Simulation summary

Calculations on KNO2 in P21/c with HSE06 hybrid DFT yield a theoretical electronic band gap of 4.5 eV. With r²SCANh, we obtain for Sr2Ti3O8 in C2/m a theoretical electronic band gap of 4.2 eV. Calculations on Sb3AsTe2 in C2/c with r²SCAN+rVV10 yield a theoretical electronic band gap of 0.0 eV. With HSE06 hybrid DFT, we obtain for Zn2MgTe3 in Cc a theoretical electronic band gap of 2.5 eV. With r2SCAN meta-GGA, we obtain for In4Au3Sr2 in P-62m a theoretical electronic band gap of 0.0 eV. Calculations on CuZn2AlS4 in I-42m with r²SCAN+rVV10 yield a theoretical electronic band gap of 2.2 eV. Calculations on CaLiSb in Pnma with DD-RSH-CAM with spin-orbit coupling yield a theoretical electronic band gap of 1.2 eV. With DD-r²SCANH with spin-orbit coupling, we obtain for Ga2BaSiSe6 in P1 a theoretical electronic band gap of 3.5 eV. As measured, Ga2BaSiSe6 (trigonal, R3) has a band gap of 2.88 eV. Calculations on Nb3Tl2Cl9 in C2/m with HSE06 hybrid DFT yield a theoretical electronic band gap of 1.5 eV. Calculations on Ni2Hf2P3 in C2/m with r2SCAN meta-GGA yield a theoretical electronic band gap of 0.0 eV. Calculations on OsP4 in P2_1/c with HSE06 hybrid DFT yield a theoretical electronic band gap of 1.5 eV. Measurements on OsP4 (r, CdP4 type, P21/c) find a band gap of 0.4 eV (powder, 300 to 500 K, thermal gap, twice the resistivity activation energy, resistivity vs temperature). With an optimally tuned hybrid with spin-orbit coupling, we obtain for Bi2SrO4 in C2/m a theoretical electronic band gap of 4.1 eV.